Simulation summary

[r²SCAN] Tb₃Cu₃Sb₄ [#220]: quadrupole coupling size (Sb) = 221 MHz, highest NQR line (Sb) = 66.4 MHz
[r²SCAN+rVV10] CsRb2Ca2Br7 [I4/mmm]: quadrupole coupling size (Rb) = 7.00 MHz, highest NQR line (Rb) = 3.50 MHz, field gradient Vzz (Ca) = -0.44 ×10²¹ V/m², field gradient's asymmetry (Ca) = 0.00, quadrupole coupling size (Ca) = 0.429 MHz, highest NQR line (Ca) = 0.092 MHz
[r²SCAN] Ta₃V₃Sb₂ [#155]: quadrupole coupling size (V) = 4.66 MHz, highest NQR line (V) = 0.999 MHz, field gradient Vzz (Sb) = 0.64 ×10²¹ V/m², field gradient's asymmetry (Sb) = 0.00, quadrupole coupling size (Sb) = 8.43 MHz, highest NQR line (Sb) = 2.53 MHz
[r²SCAN+U+rVV10] C₁₆H₂₀MnN₂O₁₈ [#2]: quadrupole coupling size (Mn) = 9.60 MHz, highest NQR line (Mn) = 2.67 MHz
[r²SCAN] Ac3O4I [P4/mmm]: quadrupole coupling size (I) = 42.7 MHz, highest NQR line (I) = 12.8 MHz
[r²SCAN] Sr2Ir4InSb3 [P-4m2]: quadrupole coupling size (In) = 105 MHz, highest NQR line (In) = 17.5 MHz
[r²SCAN+U] K₂CaCoF₆ [#10]: quadrupole coupling size (Co) = 95.6 MHz, highest NQR line (Co) = 20.4 MHz
[r²SCAN+U] CuAsTeO₆ [#163]: quadrupole coupling size (As) = 16.0 MHz, highest NQR line (As) = 7.98 MHz, field gradient Vzz (Te) = 5.69 ×10²¹ V/m², field gradient's asymmetry (Te) = 0.00, field gradient Vzz (O) = -12.9 ×10²¹ V/m², field gradient's asymmetry (O) = 0.71
[r²SCAN] Sc₄Os₇Ge₆ [#229]: quadrupole coupling size (Ge) = 14.8 MHz, highest NQR line (Ge) = 2.47 MHz
[r²SCAN] La₃Ni₄P₄O₂ [#139]: quadrupole coupling size (O) = 0.847 MHz, highest NQR line (O) = 0.254 MHz
[r²SCAN] Rb2LiAsO4 [Cmc21]: quadrupole coupling size (As) = 12.3 MHz, highest NQR line (As) = 6.49 MHz
[r²SCAN+rVV10] SrV2F12 [P-4m2]: quadrupole coupling size (V) = 1.99 MHz, highest NQR line (V) = 0.382 MHz
[r²SCAN] Ruddlesden-Popper Sr₂HfO₄ [#139]: quadrupole coupling size (Hf) = 250 MHz, highest NQR line (Hf) = 53.6 MHz
[r²SCAN+rVV10] Na₂ReBr₆ (sodium hexabromorhenate) [#148]: quadrupole coupling size (Re) = 32.2 MHz, highest NQR line (Re) = 9.30 MHz, field gradient Vzz (Br) = 31.9 ×10²¹ V/m², field gradient's asymmetry (Br) = 0.04, quadrupole coupling size (Br) = 238 MHz, highest NQR line (Br) = 119 MHz
[r²SCAN] Hf₂Ru₅GaSi₂ [#127]: quadrupole coupling size (Ga) = 14.7 MHz, highest NQR line (Ga) = 7.35 MHz, field gradient Vzz (Si) = 0.85 ×10²¹ V/m², field gradient's asymmetry (Si) = 0.42
[r²SCAN] SrNi₂S₃ [#92]: quadrupole coupling size (Ni) = 37.6 MHz, highest NQR line (Ni) = 19.7 MHz
[r²SCAN] CuInHfTe₂S [#63]: quadrupole coupling size (In) = 107 MHz, highest NQR line (In) = 17.8 MHz, field gradient Vzz (Hf) = -6.91 ×10²¹ V/m², field gradient's asymmetry (Hf) = 0.19, quadrupole coupling size (Hf) = 563 MHz, highest NQR line (Hf) = 120 MHz
[r²SCAN+rVV10] SrTa2S6 [C2/m]: quadrupole coupling size (Ta) = 850 MHz, highest NQR line (Ta) = 177 MHz
[r²SCAN+U+rVV10] NH₄Ti(C₂O₄)₂·2H₂O [#181]: quadrupole coupling size (Ti) = 45.7 MHz, highest NQR line (Ti) = 9.32 MHz
[r²SCAN] Ca₃InGa₂ [#123]: quadrupole coupling size (Ga) = 2.27 MHz, highest NQR line (Ga) = 1.14 MHz
[r²SCAN] SrScCu₁₀ [#47]: quadrupole coupling size (Sc) = 20.2 MHz, highest NQR line (Sc) = 4.30 MHz
[r²SCAN] CoAsTe [#61]: quadrupole coupling size (As) = 154 MHz, highest NQR line (As) = 77.3 MHz, field gradient Vzz (Te) = 17.3 ×10²¹ V/m², field gradient's asymmetry (Te) = 0.45
[r²SCAN] CaSc5Al3 [P63/mcm]: quadrupole coupling size (Al) = 3.42 MHz, highest NQR line (Al) = 0.942 MHz
[r²SCAN+rVV10] Sc(HCO₂)₃ (scandium formate) [#167]: quadrupole coupling size (O) = 7.79 MHz, highest NQR line (O) = 2.20 MHz
[r²SCAN] ScVC₂ [#194]: quadrupole coupling size (V) = 6.14 MHz, highest NQR line (V) = 1.32 MHz, field gradient Vzz (C) = 2.00 ×10²¹ V/m², field gradient's asymmetry (C) = 0.00
[r²SCAN] Sr₂Mg₂Zn₁₅ [#166]: quadrupole coupling size (Mg) = 2.60 MHz, highest NQR line (Mg) = 0.780 MHz
[r²SCAN] MgTiPdIn [P4mm]: quadrupole coupling size (Ti) = 6.46 MHz, highest NQR line (Ti) = 1.39 MHz, field gradient Vzz (Pd) = 1.41 ×10²¹ V/m², field gradient's asymmetry (Pd) = 0.00, quadrupole coupling size (Pd) = 22.5 MHz, highest NQR line (Pd) = 6.75 MHz
[r²SCAN] TaMnSi [#189]: quadrupole coupling size (Mn) = 7.73 MHz, highest NQR line (Mn) = 2.32 MHz
[r²SCAN] Zr5InGa2 [I4/mcm]: quadrupole coupling size (Ga) = 17.2 MHz, highest NQR line (Ga) = 9.68 MHz
[r²SCAN+rVV10] LiTlThCl₆ [#163]: quadrupole coupling size (Cl) = 5.14 MHz, highest NQR line (Cl) = 2.91 MHz
[r²SCAN] CaY₂HfAs₄ [#10]: quadrupole coupling size (Hf) = 663 MHz, highest NQR line (Hf) = 141 MHz
[r²SCAN+rVV10] Mo(O₂)F₅ [#71]: quadrupole coupling size (O) = 8.82 MHz, highest NQR line (O) = 2.64 MHz